Computed values

r²SCAN predicts that GaFeMgO$_4$ [No. 91] has a largest atomic moment of 3.92 μB, a magnetisation of 0.00 T and a lead of parallel spins over the best other order of -15 meV per magnetic atom. r²SCAN predicts that Cd$_{24}$HgMg$_7$Te$_{32}$ (100) [No. 42] has a surface energy of 0.29 J/m². r²SCAN gives GdAu [Pm-3m] a density of 12.40 g/cm³, an energy above competing phases of 38 meV/atom, a cohesive energy of 4.57 eV/atom and a states at Fermi level of 0.53 per eV per atom. r2SCAN+rVV10 predicts that GaY$_3$O [No. 62] has a largest atomic moment of 0.13 μB, a magnetisation of 0.14 T and a size of the spin polarisation at Fermi level of 31 %.